crystal & space group & system & method & remark & result \\
\hline
BaCuGe3 & I4mm & (100) surface, 9.0 Å film & PBEsol & - & work function 3.60 eV \\
tavorite-type FeSO$_4$F & No. 15 & Cl$_{O}$ (site 1 of 2), 1 in 16 & LDA+U & not the ground state & net spin moment of the cell 19 μB; largest spin moment on one atom 4.158 μB \\
FeRhNi$_2$ & No. 139 & - & PET-OMat-S (machine-learned potential) & - & volume 12.1 Å³/atom \\
Co3GaC & Pm-3m & Al substituting for Ga, 1 in 7 & HSE06 & - & density of states within about 0.4 eV of the Fermi level 0.323 states/eV per atom \\
YScPd (10$\bar{1}$0) surface & No. 189 & 18.3 Å film & PET-OMAD-S (machine-learned potential) & - & surface energy 1.18 J/m2 \\
TiPdZnAl & F-43m & (110) surface, 8.7 Å film & r2SCAN+SOC & - & surface energy 1.43 J/m2 \\
Heusler MnFe2Al & Fm-3m & Hg substituting for Al, 1 in 8 & HSEsol & not the ground state & density of states within about 0.4 eV of the Fermi level 0.460 states/eV per atom; spin polarisation near the Fermi level -42.55 %; net spin moment of the cell 65.8 μB; largest spin moment on one atom 3.067 μB \\
Co2Ni & I4/mmm & (100) surface, 6.1 Å film & MS1 & doubtful: it includes the strain energy of another functional's geometry & surface energy 2.56 J/m2 \\
SnAt$_2$ & No. 186 & two-dimensional crystal, 2 layers & HSE06 & - & calculated band gap 1.94 eV \\
CoMnVS$_4$ & No. 8 & - & r2SCAN & doubtful & bulk modulus 62 GPa \\
Ir & - & Re$_{Ir}$, 3.7% Re & MS-PBEl & doubtful & density of states within about 0.4 eV of the Fermi level 0.785 states/eV per atom \\
Mn$_2$CoIn & No. 216 & - & PBEsol & doubtful & density of states within about 0.4 eV of the Fermi level 0.735 states/eV per atom; spin polarisation near the Fermi level 19.17 %; largest spin moment on one atom 3.101 μB \\